Relaxed structures from a DFT study of one HCl molecule in amorphous SiO2 of ordinary density, built by bond switching

They can include metastable forms, forms that only their symmetry keeps from distorting, and reference structures, such as a clean host or a free molecule. Many lattices were held, and may come from another functional. Learned potentials proposed many of the starting structures, and made any amorphous part.

A cell of the film with one added HCl (1 Cl, 1 H, 72 O and 36 Si atoms), relaxed in r2SCAN+rVV10:
110
Lattice="12.2998 -0.1893 0.2126 -0.1886 11.4573 0.0332 0.2144 0.0324 11.7593" pbc="T T T"
Si 1.788 5.142 0.38
O 5.399 11.361 0.367
O 2.452 6.603 0.572
O 6.708 9.047 0.636
O 8.158 -0.061 0.736
Si 9.771 -0.113 0.739
O 9.994 9.808 0.953
O 0.331 5.028 1.121
Si 6.12 7.59 1.072
Si 6.601 10.605 1.113
O 2.804 4.103 1.161
Si 10.557 8.321 1.151
O 4.614 7.783 1.616
Si 1.153 9.298 1.573
O 10.385 0.728 1.941
Si 3.159 7.179 1.922
O 11.994 8.419 1.889
O 9.579 7.504 2.13
O 1.219 10.826 2.128
O 7.023 6.993 2.272
O 2.216 8.4 2.409
O 6.228 10.654 2.684
O 11.321 2.992 2.781
Si 12.265 4.286 2.824
Si 2.886 4.35 2.784
O 3.271 5.931 2.978
Si 8.301 7.526 3.116
Si 10.959 1.481 3.222
O 1.374 4.07 3.312
Si 1.294 0.038 3.578
O 3.804 3.337 3.637
O 11.602 5.438 3.742
O 8.015 9.029 3.668
O 12.234 0.719 3.849
O 2.513 1.039 3.951
Si 6.858 10.09 4.062
O 9.78 1.509 4.303
O 8.554 6.565 4.373
O 1.095 10.233 4.608
Si 3.241 2.26 4.736
O 0.634 7.592 4.667
O 7.699 -0.102 4.792
O 5.691 9.342 4.914
O 3.068 8.477 5.119
Si 8.511 1.22 5.221
Si 12.044 6.092 5.163
O 7.588 2.561 5.254
Si 1.472 8.825 5.285
O 4.508 1.691 5.59
O 2.217 3.015 5.745
O 0.609 5.207 5.804
Si 4.346 9.199 5.809
Si 9.097 6.306 5.869
O 10.699 6.523 5.956
Cl 10.417 9.786 6.08
O 8.822 4.742 6.199
O 3.796 10.671 6.161
Si 7.597 3.714 6.4
O 6.238 4.556 6.53
Si 1.139 3.893 6.565
H 9.957 10.897 6.557
Si 4.634 0.546 6.736
O 9.114 1.008 6.731
O 1.046 8.978 6.832
O 8.32 7.286 6.901
O 6.168 0.211 7.206
O 12.161 2.751 7.164
O 4.689 8.433 7.197
O 4.297 5.861 7.484
O 7.719 2.945 7.829
Si 5.37 4.738 7.885
O 7.681 9.671 7.948
O 3.747 0.961 8.023
O 1.813 4.353 7.971
Si 8.736 1.741 8.151
O 4.668 3.352 8.237
Si 4.019 7.298 8.151
O 2.439 7.385 8.316
Si 8.274 8.177 8.253
Si 1.283 8.492 8.338
Si 6.813 10.941 8.457
Si 11.621 2.242 8.605
O 11.918 0.664 8.801
O 10.035 2.43 8.788
O 8.04 0.59 9.042
O 9.713 8.078 8.958
Si 4.044 2.154 9.083
O 6.172 5.229 9.222
O 12.282 7.596 9.201
O 1.797 9.769 9.178
O 7.294 7.564 9.356
Si 1.606 3.794 9.474
O 4.706 7.367 9.619
O 5.757 10.572 9.629
O 2.66 2.599 9.771
O 12.385 3.052 9.788
Si 10.987 8.26 9.906
Si 6.132 6.672 9.974
O 11.253 9.835 9.96
Si 11.825 -0.107 10.219
O 5.121 1.605 10.16
O 1.857 4.934 10.569
Si 1.946 10.461 10.621
O 0.971 0.131 10.746
Si 5.128 0.056 10.65
O 3.404 11.078 10.779
O 10.642 0.513 11.138
O 10.825 7.683 11.422
O 6.327 6.601 11.574
O 1.751 9.347 11.767

A cell of the film with one added HCl (1 Cl, 1 H, 72 O and 36 Si atoms), relaxed in r2SCAN+rVV10:
110
Lattice="12.2998 -0.1893 0.2126 -0.1886 11.4573 0.0332 0.2144 0.0324 11.7593" pbc="T T T"
Si 1.781 5.14 0.377
O 5.412 11.36 0.358
O 2.457 6.595 0.574
O 6.7 9.034 0.625
O 8.171 -0.097 0.699
Si 9.781 -0.099 0.72
O 10.048 9.837 0.975
O 0.325 5.033 1.118
Si 6.115 7.579 1.069
Si 10.555 8.327 1.146
Si 6.613 10.593 1.099
O 2.793 4.092 1.153
O 4.614 7.774 1.625
Si 1.162 9.276 1.576
O 10.362 0.778 1.911
Si 3.162 7.162 1.928
O 12.009 8.378 1.855
O 9.574 7.528 2.136
O 1.212 10.796 2.152
O 7.024 6.987 2.265
O 2.217 8.379 2.422
O 6.255 10.653 2.671
O 11.295 3.016 2.789
Si 2.878 4.333 2.776
Si 12.256 4.295 2.822
O 3.275 5.909 2.977
Si 8.295 7.516 3.12
Si 10.935 1.5 3.209
O 1.364 4.065 3.305
Si 1.264 0.032 3.587
O 3.789 3.307 3.621
O 11.602 5.451 3.74
O 8.006 9.007 3.708
O 12.218 0.732 3.814
O 2.496 1.012 3.974
Si 6.851 10.089 4.062
O 9.771 1.487 4.301
O 8.557 6.538 4.363
O 0.997 10.247 4.645
Si 3.23 2.246 4.736
O 0.618 7.599 4.675
O 7.514 11.336 4.839
O 5.647 9.361 4.881
O 3.017 8.514 5.139
Si 8.522 1.197 5.246
Si 12.038 6.093 5.168
O 7.597 2.545 5.263
Si 1.42 8.843 5.311
O 4.5 1.691 5.596
O 2.215 3.018 5.739
O 0.609 5.21 5.804
Si 4.321 9.215 5.8
Si 9.095 6.296 5.864
O 10.693 6.523 5.96
O 8.819 4.74 6.215
O 3.777 10.681 6.184
Si 7.603 3.695 6.407
O 6.241 4.541 6.521
Si 1.139 3.894 6.563
Si 4.636 0.551 6.744
O 9.112 0.995 6.746
O 8.329 7.314 6.874
O 0.968 8.983 6.856
O 6.171 0.209 7.199
O 12.165 2.753 7.162
O 4.699 8.428 7.165
O 4.299 5.858 7.467
O 7.724 2.941 7.843
Si 5.374 4.738 7.871
O 7.681 9.665 7.94
O 3.762 0.964 8.043
O 1.822 4.348 7.969
Si 4.029 7.301 8.126
Si 8.746 1.73 8.154
O 4.676 3.356 8.245
Si 8.282 8.176 8.245
O 2.447 7.398 8.28
Si 1.278 8.488 8.351
Si 6.822 10.942 8.447
Si 11.63 2.232 8.601
O 11.961 0.661 8.798
O 10.049 2.411 8.792
O 9.749 8.112 8.899
O 8.032 0.589 9.052
Si 4.051 2.163 9.092
O 6.173 5.233 9.205
O 12.3 7.577 9.244
O 1.813 9.76 9.187
O 7.339 7.543 9.367
Si 1.609 3.795 9.473
O 4.73 7.383 9.586
O 5.756 10.571 9.615
O 2.673 2.61 9.787
O 12.393 3.048 9.785
Si 10.989 8.261 9.903
Si 6.145 6.671 9.964
O 11.285 9.83 9.959
Si 11.847 -0.108 10.214
O 5.145 1.618 10.171
Si 5.139 0.051 10.643
O 1.852 4.942 10.564
Si 1.96 10.46 10.627
O 0.985 0.126 10.759
O 3.411 11.102 10.767
H 6.746 2.72 10.995
O 10.654 0.511 11.115
O 10.77 7.694 11.413
Cl 7.789 3.239 11.544
O 6.309 6.6 11.565
O 1.792 9.349 11.779

A cell of the film with one added HCl (1 Cl, 1 H, 72 O and 36 Si atoms), relaxed in r2SCAN+rVV10:
110
Lattice="12.2998 -0.1893 0.2126 -0.1886 11.4573 0.0332 0.2144 0.0324 11.7593" pbc="T T T"
H 0.899 1.075 0.073
O 1.573 9.328 0.077
O 5.602 -0.082 0.292
Si 1.79 5.214 0.411
O 2.415 6.695 0.616
O 6.719 9.064 0.601
O 8.189 -0.064 0.699
Si 9.804 -0.05 0.684
Cl 1.303 2.036 0.864
Si 6.088 7.625 1.039
O 10.113 9.911 1.01
O 0.328 5.088 1.141
Si 10.547 8.371 1.14
Si 6.617 10.624 1.075
O 2.883 4.272 1.206
O 4.598 7.861 1.61
Si 1.127 9.288 1.625
O 10.421 0.931 1.774
O 11.994 8.349 1.861
Si 3.155 7.244 1.961
O 9.525 7.582 2.092
O 6.991 7.002 2.228
O 1.119 10.8 2.202
O 2.212 8.448 2.483
O 6.242 10.677 2.644
Si 12.252 4.363 2.847
Si 2.898 4.453 2.83
O 11.255 3.11 2.899
O 3.295 6.027 3.048
Si 8.257 7.538 3.088
Si 10.901 1.56 3.166
O 1.373 4.168 3.325
Si 1.2 0.105 3.606
O 3.782 3.394 3.663
O 11.592 5.536 3.74
O 7.956 9.015 3.699
O 12.123 0.754 3.842
O 2.419 1.111 3.977
Si 6.795 10.093 4.047
O 9.646 1.444 4.151
O 8.541 6.551 4.319
Si 3.188 2.32 4.748
O 0.531 7.708 4.671
O 0.978 10.35 4.705
O 5.582 9.351 4.841
O 7.434 11.33 4.858
Si 8.469 1.199 5.192
O 7.552 2.552 5.228
Si 12.003 6.172 5.171
O 2.943 8.543 5.166
Si 1.358 8.921 5.332
O 4.455 1.725 5.586
O 2.198 3.107 5.767
O 0.6 5.314 5.815
Si 9.054 6.31 5.83
Si 4.271 9.228 5.788
O 10.645 6.563 5.965
O 8.799 4.746 6.159
O 3.758 10.705 6.156
Si 7.584 3.703 6.37
O 6.231 4.554 6.503
Si 1.12 3.993 6.579
Si 4.599 0.578 6.724
O 9.126 1.036 6.673
O 8.255 7.31 6.834
O 0.883 9.034 6.876
O 6.136 0.244 7.184
O 12.137 2.854 7.159
O 4.643 8.435 7.154
O 4.28 5.85 7.408
O 7.729 2.954 7.805
Si 5.349 4.736 7.844
O 7.657 9.684 7.891
O 3.711 0.968 8.019
O 1.78 4.439 7.997
Si 8.749 1.738 8.095
O 2.363 7.324 8.147
Si 3.955 7.278 8.068
O 4.653 3.35 8.2
Si 8.197 8.174 8.204
Si 1.215 8.423 8.32
Si 6.799 10.962 8.413
Si 11.624 2.292 8.589
O 11.987 0.718 8.738
O 10.035 2.412 8.776
O 9.643 8.03 8.904
O 8.04 0.593 8.991
Si 4.013 2.173 9.062
O 6.116 5.243 9.197
O 12.228 7.523 9.211
O 1.832 9.615 9.215
O 7.189 7.595 9.296
Si 1.585 3.851 9.493
O 4.597 7.352 9.56
O 5.749 10.591 9.592
O 2.631 2.636 9.732
O 11.216 9.821 9.74
O 12.365 3.1 9.791
Si 10.922 8.247 9.841
Si 6.04 6.693 9.933
Si 11.798 -0.146 10.082
O 5.082 1.622 10.148
Si 5.119 0.069 10.618
O 1.869 4.977 10.6
Si 1.974 10.371 10.613
O 3.395 11.069 10.742
O 0.744 11.459 10.696
O 10.637 0.469 11.021
O 10.748 7.783 11.389
O 6.243 6.647 11.532

A cell of the film with one added HCl (1 Cl, 1 H, 72 O and 36 Si atoms), relaxed in r2SCAN+rVV10:
110
Lattice="12.2998 -0.1893 0.2126 -0.1886 11.4573 0.0332 0.2144 0.0324 11.7593" pbc="T T T"
Si 1.825 5.119 0.378
O 5.449 11.341 0.366
O 2.496 6.574 0.575
O 6.756 9.022 0.621
O 8.212 -0.093 0.697
Si 9.823 -0.107 0.719
O 10.088 9.831 0.98
O 0.364 5.001 1.107
Si 6.156 7.572 1.063
Si 6.657 10.582 1.096
O 2.836 4.072 1.154
Si 10.588 8.317 1.153
O 4.651 7.777 1.606
Si 1.191 9.247 1.588
O 10.408 0.779 1.901
Si 3.208 7.149 1.923
O 12.034 8.361 1.881
O 9.597 7.52 2.133
O 1.253 10.771 2.155
O 7.049 6.976 2.27
O 2.252 8.351 2.429
Si -0.003 4.474 2.609
O 6.305 10.629 2.67
O 11.35 2.996 2.815
Si 2.926 4.322 2.776
O 3.343 5.894 2.968
Si 8.326 7.497 3.123
Si 10.974 1.481 3.213
O 1.41 4.076 3.307
Si 1.301 0.011 3.588
O 3.829 3.291 3.624
O 11.637 5.447 3.727
O 8.042 8.983 3.725
O 12.246 0.696 3.819
O 2.525 1.003 3.97
Si 6.885 10.066 4.068
O 9.799 1.459 4.294
O 8.587 6.509 4.358
Si 3.264 2.231 4.737
O 0.647 7.586 4.677
O 1.043 10.23 4.651
O 7.539 11.316 4.847
O 5.678 9.338 4.881
O 3.052 8.485 5.148
Si 8.554 1.175 5.246
Si 12.067 6.081 5.16
O 7.632 2.524 5.268
Si 1.457 8.824 5.317
O 4.53 1.67 5.596
O 2.247 3.006 5.738
O 0.633 5.193 5.796
Si 4.355 9.191 5.805
Si 9.123 6.276 5.862
O 10.721 6.503 5.954
O 8.844 4.723 6.22
O 3.809 10.658 6.18
Si 7.633 3.673 6.415
O 6.266 4.506 6.537
Si 1.169 3.882 6.556
Si 4.658 0.53 6.747
O 9.152 0.972 6.743
O 8.362 7.3 6.868
O 1.001 8.966 6.861
O 6.192 0.191 7.211
O 12.196 2.738 7.159
O 4.731 8.409 7.174
O 4.334 5.837 7.474
O 7.767 2.917 7.848
Si 5.397 4.706 7.887
O 7.703 9.643 7.942
O 3.768 0.941 8.033
O 1.84 4.343 7.965
Si 4.06 7.279 8.132
Si 8.778 1.698 8.152
Si 8.306 8.156 8.243
O 4.675 3.335 8.253
O 2.477 7.373 8.281
Si 1.308 8.464 8.354
Si 6.844 10.92 8.456
Si 11.665 2.216 8.597
O 12.038 0.661 8.813
O 10.083 2.37 8.798
O 9.769 8.087 8.908
O 8.067 0.56 9.052
Si 4.057 2.132 9.095
O 6.198 5.199 9.222
O 12.324 7.556 9.241
O 1.843 9.73 9.197
O 7.357 7.515 9.354
Si 1.63 3.788 9.468
O 4.755 7.355 9.597
O 5.785 10.551 9.627
O 2.661 2.575 9.769
O 12.391 3.076 9.785
Si 11.017 8.249 9.9
O 11.306 9.821 9.93
Si 6.173 6.643 9.967
Si 11.892 -0.129 10.215
O 5.132 1.586 10.173
O 1.89 4.925 10.564
Si 1.994 10.418 10.643
Si 5.165 0.034 10.655
O 1.019 0.084 10.778
O 3.448 11.042 10.796
O 10.698 0.501 11.111
H 10.716 3.833 11.144
O 10.817 7.697 11.416
O 6.354 6.58 11.568
Cl 9.633 4.243 11.702
O 1.807 9.302 11.787

A cell of the film with one added HCl (1 Cl, 1 H, 72 O and 36 Si atoms), relaxed in r2SCAN+rVV10:
110
Lattice="11.4736 -0.0579 0.1384 -0.0578 11.8644 0.1829 0.1383 0.1832 11.6445" pbc="T T T"
O 4.312 7.307 0.313
O 5.995 10.32 0.275
O 9.34 9.685 0.508
H 0.995 4.032 0.614
Cl 1.536 5.207 0.593
Si 4.95 3.151 0.727
O 6.524 2.814 0.794
O 9.51 4.333 0.755
Si 0.622 1.04 0.891
O 11.347 2.419 0.945
O 10.99 11.642 0.971
O 8.83 1.791 1.059
O 4.819 4.628 1.383
Si 9.908 2.939 1.481
O 4.108 2.061 1.597
O 2.156 8.301 1.579
Si 3.709 7.874 1.685
Si 10.222 10.392 1.652
Si 5.704 10.225 1.857
O 4.502 9.203 2.129
O 11.274 9.301 2.198
O 1.273 0.818 2.331
O 5.362 11.705 2.367
Si 1.197 8.931 2.723
O 6.96 9.661 2.688
Si 4.619 1.084 2.795
Si 4.871 5.418 2.804
O 3.869 6.678 2.77
O 9.255 10.88 2.869
O 10.118 3.197 3.045
O 6.355 6.015 3.196
O 1.908 10.243 3.354
O 3.408 0.541 3.716
O 5.638 1.939 3.701
O 8.916 5.423 3.722
Si 8.163 9.983 3.686
Si 1.863 11.818 3.712
O 0.995 7.789 3.84
O 4.474 4.349 3.975
Si 10.105 4.393 4.122
O 8.892 8.593 4.133
O 11.469 5.264 4.206
Si 7.419 5.485 4.304
Si 5.512 3.266 4.609
O 6.965 3.967 4.666
Si 0.407 6.683 4.843
O 1.044 0.171 4.863
O 7.641 10.655 5.088
O 10.823 9.918 5.276
O 9.842 3.642 5.519
Si 9.808 8.656 5.479
O 10 0.539 5.662
O 7.479 6.299 5.718
O 10.565 7.263 5.711
O 1.449 6.348 6.014
Si 11.192 11.35 5.956
O 5.056 2.801 6.081
O 7.439 1.755 6.353
Si 8.849 1.013 6.728
O 8.848 9.008 6.742
Si 7.763 10.206 6.671
O 5.335 0.287 6.821
Si 5.929 1.774 6.975
Si 9.793 3.637 7.124
Si 7.484 5.77 7.257
O 3.659 6.327 7.333
O 6.351 9.778 7.321
O 0.122 11.068 7.338
Si 2.077 6.652 7.457
O 8.603 4.639 7.565
O 6.024 5.157 7.564
O 8.309 11.468 7.552
O 9.551 2.122 7.677
O 11.241 4.08 7.659
O 3.792 10.185 7.731
O 1.975 8.221 7.84
Si 5.252 10.828 7.92
Si 4.606 5.431 8.269
O 7.74 6.99 8.269
O 5.756 2.213 8.541
O 3.867 4.029 8.503
O 1.377 5.789 8.645
Si 2.837 9.3 8.683
Si 0.415 11.101 8.919
Si 0.384 4.547 8.958
O 0.671 0.795 9.105
O 3.217 1.645 9.207
Si 4.409 2.74 9.297
O 1.75 10.287 9.356
O 5.604 11.222 9.46
O 1.166 3.305 9.646
O 4.797 6.14 9.708
O 3.853 8.608 9.738
Si 1.717 1.789 9.811
O 10.652 10.395 9.841
Si 7.866 7.278 9.851
O 10.579 4.914 9.999
O 9.123 8.252 10.109
O 8.05 10.604 10.098
O 6.477 7.977 10.348
Si 4.898 7.579 10.426
O 8.452 3.269 10.475
Si 9.352 9.785 10.546
O 8.173 5.891 10.638
Si 6.714 11.296 10.639
O 4.655 3.193 10.826
Si 9.216 4.678 10.835
O 7.178 0.943 10.893
O 1.856 1.328 11.363
Si 7.805 2.251 11.586

A cell of the film with one added HCl (1 Cl, 1 H, 72 O and 36 Si atoms), relaxed in r2SCAN+rVV10:
110
Lattice="11.4736 -0.0579 0.1384 -0.0578 11.8644 0.1829 0.1383 0.1832 11.6445" pbc="T T T"
O 4.267 7.283 0.314
H 1.164 7.791 0.291
O 5.987 10.339 0.297
O 9.376 9.65 0.525
Si 4.946 3.14 0.724
O 9.544 4.348 0.712
O 6.533 2.88 0.798
Si 0.628 1.041 0.884
O 11.364 2.41 0.945
O 8.833 1.82 1.034
O 10.986 11.646 0.964
Si 9.937 2.955 1.447
O 4.737 4.608 1.386
O 4.137 2.019 1.583
O 2.167 8.332 1.622
Si 3.721 7.858 1.703
Si 10.235 10.399 1.659
Si 5.72 10.21 1.879
O 4.531 9.167 2.146
O 11.314 9.35 2.244
O 1.292 0.785 2.317
O 5.36 11.668 2.432
O 6.981 9.636 2.691
Si 4.633 1.077 2.813
Si 4.841 5.391 2.81
O 3.835 6.653 2.779
Si 1.216 8.972 2.792
O 9.258 10.881 2.872
O 10.106 3.222 3.016
O 6.326 5.991 3.183
O 1.966 10.254 3.423
O 3.41 0.588 3.749
O 5.661 1.946 3.695
O 8.892 5.435 3.718
Si 8.178 9.975 3.693
Si 1.876 11.843 3.733
O 1.011 7.799 3.867
O 4.455 4.327 3.985
Si 10.088 4.406 4.098
O 8.915 8.589 4.14
O 11.451 5.287 4.179
Si 7.396 5.489 4.302
Si 5.507 3.256 4.62
O 6.949 3.977 4.691
Si 0.409 6.679 4.849
O 1.032 0.202 4.865
O 7.644 10.641 5.094
O 10.838 9.923 5.271
O 9.836 3.646 5.494
Si 9.824 8.661 5.49
O 9.985 0.537 5.656
O 7.45 6.317 5.709
O 10.58 7.267 5.731
O 1.465 6.316 5.995
Si 11.186 11.361 5.954
O 5.038 2.774 6.081
O 7.423 1.74 6.34
Si 8.836 1.012 6.723
Si 7.771 10.201 6.681
O 5.329 0.265 6.835
O 8.867 9.013 6.751
Si 5.92 1.754 6.975
Si 9.795 3.642 7.099
Si 7.478 5.778 7.247
O 3.679 6.316 7.316
O 6.365 9.765 7.338
O 0.11 11.073 7.332
Si 2.094 6.63 7.437
O 8.628 4.674 7.539
O 11.261 4.042 7.62
O 6.035 5.13 7.566
O 8.306 11.469 7.559
O 9.528 2.135 7.661
O 3.806 10.152 7.74
O 1.979 8.2 7.816
Si 5.258 10.808 7.937
Si 4.614 5.415 8.262
O 7.698 7.003 8.261
O 5.759 2.2 8.54
O 3.872 4.016 8.499
O 1.403 5.74 8.604
Si 2.823 9.28 8.678
Si 0.393 4.517 8.921
Si 0.411 11.107 8.912
O 0.674 0.802 9.089
O 3.222 1.633 9.202
Si 4.411 2.727 9.294
O 1.746 10.288 9.331
O 5.612 11.209 9.476
O 1.177 3.301 9.648
O 4.789 6.127 9.705
O 3.824 8.59 9.75
Si 1.722 1.782 9.812
Si 7.843 7.297 9.84
O 10.646 10.42 9.841
O 10.571 4.897 9.932
O 9.074 8.301 10.066
O 8.073 10.676 10.161
Si 4.873 7.564 10.427
O 6.45 7.972 10.364
O 8.431 3.293 10.454
O 8.193 5.917 10.619
Si 9.36 9.804 10.56
Si 6.707 11.326 10.666
O 4.653 3.183 10.824
Si 9.225 4.69 10.802
O 7.119 0.987 10.92
Cl 0.494 7.509 11.032
O 1.864 1.3 11.355
Si 7.796 2.289 11.582

A cell of the film with one added HCl (1 Cl, 1 H, 72 O and 36 Si atoms), relaxed in r2SCAN+rVV10:
110
Lattice="11.4736 -0.0579 0.1384 -0.0578 11.8644 0.1829 0.1383 0.1832 11.6445" pbc="T T T"
O 4.225 7.207 0.27
O 5.998 10.298 0.288
O 9.318 9.632 0.501
Si 4.925 3.083 0.725
O 6.512 2.821 0.788
O 9.512 4.313 0.756
Si 0.595 0.998 0.89
O 11.327 2.366 0.923
O 10.963 11.588 1.005
O 8.809 1.779 1.074
O 4.725 4.553 1.377
Si 9.918 2.912 1.473
O 4.118 1.96 1.582
Si 3.644 7.8 1.641
O 2.088 8.226 1.569
Si 10.181 10.338 1.663
Si 5.672 10.148 1.859
O 4.448 9.133 2.036
O 11.22 9.239 2.222
O 1.263 0.794 2.328
O 5.345 11.611 2.422
O 3.811 6.608 2.73
Si 1.159 8.886 2.724
O 6.912 9.55 2.69
Si 4.606 1.01 2.81
Si 4.823 5.357 2.792
O 9.188 10.81 2.867
O 10.12 3.167 3.041
O 6.315 5.944 3.165
O 1.883 10.208 3.315
O 3.384 0.495 3.73
O 5.617 1.89 3.703
O 8.877 5.376 3.704
Si 8.106 9.904 3.688
Si 1.84 11.777 3.7
O 0.979 7.766 3.868
O 4.432 4.294 3.97
Si 10.08 4.365 4.109
O 11.437 5.252 4.186
O 8.851 8.528 4.15
Si 7.38 5.441 4.288
Si 5.478 3.219 4.605
O 6.927 3.927 4.667
O 1.015 0.115 4.851
Si 0.383 6.651 4.854
Cl 4.69 8.311 5.084
O 7.588 10.59 5.091
O 10.78 9.875 5.27
O 9.828 3.623 5.515
Si 9.773 8.61 5.489
O 9.973 0.498 5.654
O 7.461 6.254 5.705
O 10.541 7.224 5.731
Si 11.162 11.304 5.946
O 1.417 6.282 6.02
O 5.023 2.755 6.078
H 5.288 8.691 6.163
O 7.422 1.732 6.344
Si 8.828 0.985 6.718
Si 7.74 10.174 6.677
O 5.335 0.249 6.823
O 8.818 8.971 6.755
Si 5.915 1.745 6.97
Si 9.782 3.608 7.119
Si 7.459 5.723 7.243
O 3.637 6.256 7.331
O 0.09 11.018 7.328
O 6.329 9.746 7.36
O 6.007 5.082 7.532
Si 2.064 6.601 7.451
O 8.275 11.444 7.544
O 8.6 4.617 7.568
O 9.533 2.091 7.666
O 11.233 4.034 7.66
O 1.97 8.176 7.813
O 3.776 10.173 7.752
Si 5.23 10.82 7.955
Si 4.595 5.359 8.249
O 7.671 6.948 8.263
O 5.743 2.17 8.539
O 3.847 3.966 8.501
O 1.37 5.747 8.655
Si 2.815 9.256 8.671
Si 0.391 11.061 8.908
Si 0.38 4.498 8.957
O 0.655 0.757 9.079
O 3.2 1.582 9.204
Si 4.389 2.678 9.296
O 1.719 10.232 9.345
O 5.584 11.213 9.488
O 1.169 3.263 9.649
O 4.808 6.078 9.68
O 3.841 8.548 9.705
Si 1.699 1.737 9.812
Si 7.835 7.242 9.842
O 10.629 10.366 9.839
O 10.586 4.883 10.005
O 9.081 8.236 10.074
O 8.035 10.602 10.1
Si 4.871 7.514 10.405
O 6.448 7.93 10.367
O 8.452 3.243 10.477
Si 9.326 9.758 10.539
O 8.178 5.865 10.628
Si 6.704 11.287 10.661
O 4.626 3.127 10.826
Si 9.219 4.651 10.837
O 7.157 0.934 10.911
O 1.826 1.244 11.352
Si 7.797 2.241 11.597

A cell of the film with one added HCl (1 Cl, 1 H, 72 O and 36 Si atoms), relaxed in r2SCAN+rVV10:
110
Lattice="11.4736 -0.0579 0.1384 -0.0578 11.8644 0.1829 0.1383 0.1832 11.6445" pbc="T T T"
O 4.332 7.351 0.297
O 6.037 10.363 0.269
O 9.366 9.728 0.496
Si 4.972 3.192 0.724
O 6.552 2.893 0.783
O 9.532 4.387 0.791
Si 0.65 1.089 0.886
O 11.359 2.445 0.926
O 11.038 11.662 0.989
O 8.845 1.847 1.086
O 4.804 4.667 1.381
Si 9.952 2.981 1.491
O 4.149 2.088 1.592
O 2.166 8.299 1.574
Si 10.249 10.419 1.649
Si 3.732 7.917 1.671
Si 5.735 10.264 1.848
O 4.508 9.261 2.099
O 11.278 9.301 2.195
O 1.315 0.878 2.325
O 5.425 11.749 2.363
Si 1.213 8.957 2.71
O 6.973 9.674 2.69
Si 4.656 1.113 2.792
Si 4.914 5.466 2.797
O 3.913 6.728 2.762
O 9.273 10.901 2.863
O 10.17 3.232 3.058
O 6.406 6.054 3.169
O 1.931 10.279 3.298
O 3.453 0.534 3.697
O 5.655 1.979 3.71
O 8.969 5.47 3.709
Si 8.181 10.008 3.682
Si 1.897 11.848 3.683
O 1.034 7.844 3.865
O 4.523 4.412 3.983
Si 10.152 4.435 4.12
O 0.037 5.382 4.054
O 8.908 8.618 4.137
Si 7.468 5.521 4.281
Si 5.556 3.313 4.605
O 7.019 3.999 4.625
O 1.086 0.163 4.844
Si 0.427 6.736 4.851
O 7.664 10.69 5.082
O 10.837 9.948 5.277
Cl 1.891 2.937 5.526
O 9.881 3.714 5.53
Si 9.82 8.691 5.484
O 10.044 0.582 5.647
H 2.058 4.208 5.597
O 7.517 6.326 5.704
O 10.587 7.303 5.725
Si 11.224 11.381 5.945
O 1.466 6.363 6.026
O 5.133 2.879 6.093
O 7.495 1.808 6.365
Si 8.903 1.057 6.723
O 8.861 9.043 6.745
Si 7.789 10.254 6.669
O 5.379 0.353 6.823
Si 5.984 1.837 6.984
Si 9.818 3.688 7.132
Si 7.508 5.807 7.247
O 3.672 6.366 7.32
O 6.377 9.839 7.328
O 0.153 11.11 7.33
O 6.038 5.217 7.545
Si 2.098 6.707 7.469
O 8.356 11.512 7.54
O 8.597 4.654 7.57
O 9.616 2.162 7.67
O 11.232 4.187 7.696
O 3.821 10.257 7.728
O 2.007 8.282 7.82
Si 5.283 10.895 7.922
Si 4.627 5.476 8.259
O 7.775 7.021 8.263
O 3.893 4.074 8.497
O 5.794 2.27 8.55
O 1.411 5.853 8.671
Si 2.866 9.363 8.672
Si 0.443 11.16 8.911
Si 0.41 4.61 8.985
O 0.698 0.856 9.087
O 3.246 1.691 9.202
Si 4.435 2.785 9.294
O 1.776 10.34 9.351
O 5.633 11.286 9.464
O 1.207 3.366 9.648
O 4.812 6.19 9.697
O 3.883 8.66 9.719
Si 1.745 1.842 9.808
Si 7.9 7.324 9.842
O 10.681 10.454 9.834
O 10.637 4.991 10.062
O 9.146 8.313 10.087
O 8.082 10.674 10.09
O 6.505 8.019 10.333
Si 4.925 7.63 10.411
O 8.506 3.324 10.491
Si 9.379 9.843 10.533
O 8.215 5.949 10.647
Si 6.747 11.359 10.642
O 4.666 3.244 10.825
O 7.205 1.004 10.906
Si 9.258 4.736 10.868
O 1.88 1.357 11.351
Si 7.841 2.311 11.598
